LuNi2In [Fm-3m] was studied in a learned potential, quasi-harmonic to first order, on a structure that the potential relaxed and DFT didn't, where its MLIP-predicted c-axis CTE at room temperature equals 13.6 ppm/K.